First-principles data

sinoite (disilicon dinitride oxide), 12 GPa by PBEsol → K0 102 GPa